* Mg2SOCl2 (C2): LDA (remark: doubtful) mean electron mass 0.45 electron masses
* FeSn8 (P-62m): PBEsol volume 24.3 Å³ per atom
* Mg3Hg2SeTe4 (R3m, no. 160): HSE06 density 5.368 g/cm³, mean distance to the nearest neighbour 2.761 Å, lattice constant a 4.539 Å, lattice constant c 55.31 Å, mean distance from the Mg site to its 4 nearest neighbours 2.764 Å
* Zr2SeS (Ama2, no. 40): PET-OMat-S (machine-learned potential) shear modulus (Hill average) 24.09 GPa, Young's modulus (Hill average) 63.41 GPa, highest zone-centre vibration of the computed cell 313.7 cm⁻¹, energy relative to the Imma order -4.535 meV/atom, Poisson's ratio (Hill average) 0.316, longitudinal speed of sound in a polycrystal 3.787 km/s